Sc4PdNi3 (R-3m), Au substituting for Pd, 1 in 4; DFT-PBEsol; substitution energy E_sub 0.2 eV
Hf2SnSe5Te (Cm), sheet, 1 layer; DFT (LDA) (remark: doubtful); E_vac − E_CBM 5.7 eV
monoclinic MnSnS₄ (P2/m, No. 10), two-dimensional structure, 2 layers; DFT (LDA); magnetic moment 0.5 Bohr magnetons per atom
TmS (Fm-3m); DFT (r2SCAN); magnetic moment 0.6 Bohr magnetons per atom
orthorhombic perovskite CaTiO₃, Cu substitutional on Ca, 1 in 8; DFT-PBEsol; total spin moment per cell 1 Bohr magnetons; maximum site-projected spin moment 0.568 Bohr magnetons
monoclinic MgCd₃Hg₃Te₇ (Cm, No. 8); DFT (r2SCAN); lattice parameter along the a axis 8.032 Å; cell length b 4.637 Å; c-axis length 26.55 Å
orthorhombic SrLaCuTe₃ (Cmcm, No. 63), Mg substitutional on Cu, 1 in 6; DFT (LDA) (remark: doubtful: it includes the strain energy of another functional's geometry); substitution energy E_sub -0.5 eV
Ti2VSn2S10 (C2/m); rVV10; theoretical band gap 0.0 eV
orthorhombic RhPd₅ (Cmmm, No. 65), (100) facet, 7.7 Å film; hybrid DFT (HSE06); theoretical band gap 0.0 eV
orthorhombic ordered In₀.₅Ga₀.₅Sb (Pmc2₁, No. 26); PET-MAD-S 1.6 (machine-learned potential); formation enthalpy -0.2 eV per atom
tetragonal La₄AgGa (P4/mcc, No. 124); DFT (r2SCAN); DOS within ~0.4 eV of E_F 1.216 states/eV per atom
monoclinic MgCd₂Zn₃Se₆ (Cm, No. 8), Sb substitutional on Cd (site 2 of 2), 1 in 6; hybrid DFT (HSE06) (remark: doubtful: a missing or small moment may come from starting with too little spin, or none); theoretical maximum bandgap in the neighbourhood of the Fermi energy 1.356 eV; theoretical HOMO-LUMO gap 0.000 eV
hexagonal ScPdGa (P6̄m2, No. 187), (112̄0) facet, 6.5 Å film; hybrid DFT (HSE06) (remark: doubtful: it includes the strain energy of another functional's geometry); specific surface energy 1.6 J/m²
L12 TiRh₃, (111) facet, 6.6 Å film; MS-PBEl (remark: doubtful: it includes the strain energy of another functional's geometry); specific surface energy 2.4 J/m²
rhombohedral Sn₂Te₃ (R3̄m, No. 166); rVV10; formation enthalpy -0.2 eV per atom
monoclinic Mg₇CuSi₄ (Pm, No. 6), far pair; hybrid DFT (HSE06); DOS within ~0.4 eV of E_F 0.217 states/eV per atom
rock salt NpSb, (001) facet, 18.4 Å film; DFT (r2SCAN); workfunction 3.9 eV
Mg2Rh2Si (P4/mbm), neutral C interstitial, 40-atom cell, from the pure elements; hybrid DFT (HSE06) (remark: doubtful: it includes the strain energy of another functional's geometry); E_form 1.8 eV
half-Heusler TiPtGe (F-43m), Sc substituting for Pt, 1 in 8; PBEsol+DMFT; largest long-lived d-shell local moment in the paramagnetic state 0.476 Bohr magnetons; highest instantaneous on-site magnetic moment of the d electrons 1.616 Bohr magnetons
rhombohedral ZnReF₆ (R3̄, No. 148), (112̄0) facet, 5.2 Å film; hybrid DFT (HSE06); E_vac − E_CBM 3.9 eV
rhombohedral Cs₅CuSb₂ (R3̄m, No. 166); DFT (r2SCAN); lattice parameter along the a axis 6.475 Å; c-axis length 29.59 Å; mass per unit volume 4.506 g/cc; mean nearest-neighbour (NN) spacing 3.355 Å; smallest interatomic separation 2.492 Å
monoclinic Ag₆Zn₆Sn (C2/m, No. 12); hybrid DFT (HSE06); DOS within ~0.4 eV of E_F 0.222 states/eV per atom
Hf2Zr2Nb3N7 (C2/m), (001) surface, 14.0 Å film; r2SCAN+SOC (remark: doubtful: it includes the strain energy of another functional's geometry); specific surface energy 2.1 J/m²
orthorhombic Ti₂ZnAl₃ (Cmmm, No. 65); hybrid DFT (HSE06) (remark: doubtful: it includes the strain energy of another functional's geometry); formation enthalpy -0.4 eV per atom
monoclinic Sn₂GeSi₄C₃ (Cm, No. 8); DFT (r2SCAN); formation enthalpy 0.3 eV per atom
rhombohedral TiSi₅C₆ (R3, No. 146), neutral missing Si atom (site 1 of 3), 48-atom cell, from the pure elements; DFT (r2SCAN); E_form 7.6 eV
monoclinic Ta₂WS₅Se (Cm, No. 8), two-dimensional structure, 2 layers; rVV10; DOS within ~0.2 eV of E_F 0.608 states/eV per atom
CaAg2In5 (Immm), Cu substituting for Ag, 1 in 6; hybrid DFT (HSE06); substitution energy E_sub 0.0 eV
monoclinic Ca₂YO₃ (C2/m, No. 12); DFT (r2SCAN); lattice parameter along the a axis 5.844 Å; cell length b 3.372 Å; c-axis length 8.358 Å; mass per unit volume 4.377 g/cc; mean nearest-neighbour (NN) spacing 2.386 Å; average distance between Ca and its 6 nearest neighbours 2.397 Å
orthorhombic TiRu₆Al₅ (Cmmm, No. 65), (010) facet, 6.3 Å film; hybrid DFT (HSE06); workfunction 4.8 eV
SrPt2SnAs (P21/m), (100) surface, 9.1 Å film; DFT (r2SCAN); mean nearest-neighbour (NN) spacing 2.655 Å; slab thickness d between the centres of the outermost atoms 7.331 Å; smallest interatomic separation 2.445 Å
triclinic Cd₆ZnSe₃Te₄ (P1, No. 1), neutral interstitial Te, 28-atom cell, from the pure elements; DFT-PBEsol; E_form 1.8 eV